First-principles data

r2SCAN+rVV10//rev-vdW-DF2 gives the reaction CHOH* → HCO* + H* on Mo(110) (remark: the same calculation in rev-vdW-DF2 missed its lab check) an activation barrier from the adsorbed reactant of 0.69 eV. rev-vdW-DF2 predicts that the dissociation of adsorbed CH<sub>3</sub>Cl into adsorbed CH<sub>3</sub> and adsorbed Cl on the Si-terminated (021) surface of C49-TiSi<sub>2</sub> (indexed with a < c < b) (remark: this method missed its lab check) has an activation barrier from the adsorbed reactant of 0.45 eV and an energy of the transition state relative to the gas-phase reactant of 0.17 eV. optB88-vdW//rev-vdW-DF2 gives C<sub>2</sub>H<sub>6</sub>(ad) → C<sub>2</sub>H<sub>5</sub>(ad) + H(ad) on β-Mo<sub>2</sub>N(001) (Mo/N-terminated) (remark: the same calculation in rev-vdW-DF2 missed its lab check) an activation barrier from the adsorbed reactant of 0.76 eV and an energy of the transition state relative to the gas-phase reactant of 0.38 eV. optB88-vdW//rev-vdW-DF2 predicts that the elementary step BH<sub>3</sub>* + * → BH<sub>2</sub>* + H* on Rh(211) (remark: the same calculation in rev-vdW-DF2 missed its lab check) has an activation barrier from the adsorbed reactant of 0.18 eV and an energy of the transition state relative to the gas-phase reactant of -2.33 eV. r2SCAN+rVV10//rev-vdW-DF2 gives the dissociation of adsorbed CH<sub>2</sub>NH<sub>2</sub> into adsorbed CH<sub>2</sub>NH and H on the N/Ti-terminated TiN(100) surface (remark: the same calculation in rev-vdW-DF2 missed its lab check) an activation barrier from the adsorbed reactant of 1.25 eV. RPBE//rev-vdW-DF2 predicts that CH<sub>3</sub>C(CH<sub>3</sub>)CH<sub>3</sub>* dissociation to CH<sub>3</sub>C(CH<sub>2</sub>)CH<sub>3</sub>* + H* over ε-TaN(10-11) with N termination has an activation barrier from the adsorbed reactant of 0.06 eV. optB88-vdW//rev-vdW-DF2 predicts that the reaction Co(acac)3* → Co(CH3C(O)CHC(CH2)O)(acac)2* + H* on Co/Si-terminated CoSi(100) (acac: acetylacetonate) (remark: the same calculation in rev-vdW-DF2 missed its lab check) has an activation barrier from the adsorbed reactant of 0.82 eV and an energy of the transition state relative to the gas-phase reactant of -1.50 eV. r2SCAN+rVV10//rev-vdW-DF2 predicts that the dissociation of adsorbed CH<sub>3</sub>O into adsorbed CH<sub>3</sub> and O on the Al/Ir-terminated IrAl(110) surface (remark: the same calculation in rev-vdW-DF2 missed its lab check) has an activation barrier from the adsorbed reactant of 1.65 eV.